First-principles data

Pt7ScCa2P3 (I-4m2, No. 119) was studied in SG4, where its electronic density of states near the Fermi level (within about 0.4 eV) equals 0.305 states/eV per atom.
Within DFT (LDA), Hf3TaSe8 (R-3m) is found to have an electronic density of states near the Fermi level (within about 0.4 eV) of 0.300 states/eV per atom.